First-principles data

Task: estimate the LDA result for HfAuIn (F-43m).
Answer: average electron effective mass 0.32 m_e

Q: What does GLLB-SC give for MgZnSe2 (P-421m) (2 + 2 superlattice)?
A: The average electron effective mass is 0.21 m_e.

Task: estimate the r2SCAN result for delafossite AgScO$_{2}$ (R-3m).
Answer: average electron effective mass 0.60 m_e

Q: What does r2SCAN give for BaSrLa2N2O2 (R3m) (1 + 1 superlattice)?
A: The average electron effective mass is 0.65 m_e.

Q: What does HSE06 give for Sr$_{2}$FeCuO$_{4}$ (C2/m) (superlattice with a 2 + 2 repeat) (remark: not the ground state)?
A: The average electron effective mass is 0.86 m_e.

Q: What does PBEsol give for Cu₃K₂RbP₂ (R3̄m) (remark: doubtful)?
A: The average electron effective mass is 0.39 m_e.

Q: What does r2SCAN give for cubic CaGeO3 perovskite (Pm-3m)?
A: The average electron effective mass is 0.23 m_e.

Q: What does PBEsol give for RbBaP (F-43m)?
A: The average electron effective mass is 0.25 m_e.

Q: What does PBEsol give for Ag$_{2}$AlGaO$_{4}$ (R-3m) (superlattice with a 1 + 1 repeat)?
A: The average electron effective mass is 0.40 m_e.

Q: What does r2SCAN give for KYbSe$_{2}$ (P6$_{3}$/mmc)?
A: The average electron effective mass is 0.52 m_e.

Task: estimate the LDA result for AlGaN$_{2}$ (P3m1) (superlattice with a 3 + 3 repeat).
Answer: average electron effective mass 0.27 m_e

Task: estimate the HSE06 result for Na$_{2}$SrS$_{2}$ (P-3m1).
Answer: average electron effective mass 0.29 m_e

Q: What does PBEsol give for CaMgPb2P4 (P2221) (2 + 2 superlattice)?
A: The average electron effective mass is 0.12 m_e.

Q: What does PBEsol give for SrAgBiS3 (P21/m) (remark: doubtful)?
A: The average electron effective mass is 0.34 m_e.

Task: estimate the PBEsol result for LiHg$_{2}$InSe$_{2}$S$_{2}$ (P-4) (superlattice with a 2 + 2 repeat).
Answer: average electron effective mass 0.10 m_e

Q: What does mBJ+SOC give for KNaTe (P4/nmm)?
A: The average electron effective mass is 0.33 m_e.